Calculated properties

Ga2 Ge1 Te1 [No. 122] / PBEsol (remark: doubtful: the gap is so narrow that the bands may be inverted) / average electron effective mass: 0.02 m₀
(010)-oriented Cl1 Cu1 In2 Se3 surface [No. 8], film thickness 6.1 Å / PBEsol / surface energy σ: 0.45 J m⁻²
(010)-oriented Se1 Te1 surface [No. 19], film thickness 9.9 Å / HSE06 / density of states N(E) averaged over approximately E$_{F}$ ± 0.2 eV: 0.176 states/eV per atom
Ga3 Pt3 Sc1 [No. 148] / LDA / density of states N(E) averaged over approximately E$_{F}$ ± 0.4 eV: 0.291 states/eV per atom
VCr3 [Cmcm] / PBEsol / enthalpy of formation: -0.07 eV/atom
(11-20)-oriented Ba1 Ni1 O3 surface [No. 186], film thickness 5.6 Å / HSE12 / theoretical VBM–CBM gap: 3.44 eV
Ag1 Au1 Pd1 Sc1 [No. 119] / PBEsol / lowest optical-branch frequency at the BZ center (negative for an imaginary mode): 106.4 cm⁻¹
(100)-oriented Cl2 F2 Fr2 Hg1 surface [No. 139], film thickness 7.4 Å / HSE06 / theoretical VBM–CBM gap: 3.40 eV
Bi2 Po2 Se1 [No. 166], neutral selenium antisite on the bismuth site ($\mathrm{Se_{Bi}}$), 35-atom cell, μ$_{i}$ = μ$_{i}$(pure element) / vdW-DF-cx (remark: doubtful: it includes the strain energy of another functional's geometry) / E$_{f}$: 1.25 eV
Ba1 F2 Sr1, (11-20) thin film, roughly 9 angstroms thick, using the ordered phase's crystallographic axes, outermost barium atoms replaced by magnesium / PBEsol / average nearest-neighbour interatomic distance: 2.174 Å / height difference Δz between the highest and lowest atoms: 6.419 Å / separation between a replacement atom and the closest atom in the rest of the thin film: 1.942 Å
Fe1 Pd5 Sb1 [No. 123], neutral vacant antimony site ($\mathrm{Va_{Sb}}$), 28-atom supercell / AM05 / density of states N(E) averaged over approximately E$_{F}$ ± 0.4 eV: 0.702 states/eV per atom / net spin magnetisation per cell: 0.000 μ_B / maximum local spin moment: 3.336 μ_B
Ge1 Mo4 Si2 V1 [No. 15], zinc incorporated on the germanium sublattice ($\mathrm{Zn_{Ge}}$), 1 out of 4 / r2SCAN / density of states N(E) averaged over approximately E$_{F}$ ± 0.4 eV: 0.579 states/eV per atom
Co1 Fe8 Pd1 Pt6 [No. 2] / r2SCAN+rVV10 (remark: doubtful: the cells may differ in a second way, such as a distortion that only some of them made, so their differences needn't come from the stated change) / density of states N(E) averaged over approximately E$_{F}$ ± 0.4 eV: 0.515 states/eV per atom / spin polarisation of the electronic states near the Fermi level: -55.17 %
Fe1 O4 V1 [No. 30], lead incorporated on the iron sublattice ($\mathrm{Pb_{Fe}}$), 1 out of 4 / r2SCAN+rVV10 (remark: not the ground state) / net spin magnetisation per cell: 14.01 μ_B / maximum local spin moment: 3.984 μ_B
Ge2SnCl7F [Cm] / r2SCAN+rVV10 / enthalpy of formation: -1.18 eV/atom
Ge2 La1 O8 Ta1 [No. 82] / r2SCAN / theoretical largest gap near E$_{F}$: 3.646 eV / theoretical energy separation between the highest filled and lowest empty states: 3.646 eV
double perovskite La2ZnIrO6, (010) slab, 8.6-Å-thick slab / HSE06 / EA: 3.76 eV
Co4 Mo1 Ta5 [No. 123] / r2SCAN / volume: 14.6 Å³/atom
chalcopyrite CuGaTe2 [I-42d], (110) surface, 8.5 Å film / PBEsol / theoretical VBM–CBM gap: 0.84 eV; vs expt.: bulk CuGaTe2 (chalcopyrite, I-42d): band gap 1.23 eV
(110)-oriented Al3 V2 surface [No. 83], film thickness 8.5 Å / r2SCAN+rVV10 / vacuum work function: 4.10 eV
NaCl-type CdS, palladium incorporated on the cadmium sublattice ($\mathrm{Pd_{Cd}}$), 1 out of 27 / r2SCAN / substitution energy E$_{sub}$: 1.32 eV
Ca2 Pd2 Sr1 [No. 127], nickel incorporated on the palladium sublattice ($\mathrm{Ni_{Pd}}$), 1 out of 12 / r2SCAN / a-axis lattice constant: 7.942 Å / length of lattice vector c: 4.231 Å / average distance from the impurity site to the 9 nearest atoms: 3.075 Å / volume change per atom: -0.345 %
Th3P4-type Th$_{3}$Sb$_{4}$, neutral hydrogen interstitial ($\mathrm{H_{i}}$), 28-atom cell, Sb-rich growth conditions / HSE06 (remark: doubtful: it includes the strain energy of another functional's geometry) / E$_{f}$: 0.77 eV
Br1 Cl3 Cs2 Mg1 [No. 71] / MACE-MPA-0+D3(BJ) (machine-learned potential) / polycrystalline transverse sound velocity: 1.613 km/s / θ$_{D}$^el: 167.5 K
Ag14 Pd1 Pt1 [No. 38], neutral platinum antisite on the silver site ($\mathrm{Pt_{Ag}}$) (site 2 of 7), 32-atom supercell / r2SCAN / average nearest-neighbor outward relaxation at the defect site: -0.016 Å / maximum host-atom displacement: 0.022 Å
P, substitutional oxygen impurity ($\mathrm{O_{P}}$) in a sheet, 1 out of 48 / r2SCAN+D4 (remark: doubtful) / vacuum work function: 4.86 eV
(010)-oriented K4 O4 Th1 surface [No. 12], film thickness 3.7 Å / HSE06 / average nearest-neighbour interatomic distance: 2.339 Å / separation of the film's two opposite outermost atomic planes: 2.064 Å / shortest interatomic distance: 2.124 Å
Ni3 Zr5 [No. 115] / HSE06 / theoretical VBM–CBM gap: 0.00 eV
CaAuZn2, (010) film, about 10 Å thick (on the ordered crystal's own axes) / BEEF-vdW / theoretical VBM–CBM gap: 0.00 eV
Al1 Ga1 In6 O8 Pt1 [No. 216] / r2SCAN / enthalpy of formation: -1.83 eV/atom
CaSc2Zn9 [C2/m], (100) surface, 12.8 Å film / r2SCAN / surface energy σ: 1.28 J m⁻²
S1 Te7 W4 [No. 156], neutral vacant tellurium site ($\mathrm{Va_{Te}}$) (site 7 of 7), 36-atom cell, μ$_{i}$ = μ$_{i}$(pure element) / PBEsol (remark: doubtful: it includes the strain energy of another functional's geometry) / E$_{f}$: 2.45 eV